Calculations on I4/mcm W2B(001) on R-3 La4Ti3O12(10-14) with r2SCAN+rVV10 yield a shortest interatomic distance across the interface of 1.97 Å and an interface dipole barrier of 2.79 eV.
With r2SCAN+rVV10, we obtain for the orthorhombic Sr3P4(100)/B3 AlSb(100) interface a shortest interatomic distance across the interface of 2.37 Å and an interface dipole barrier of -0.49 eV.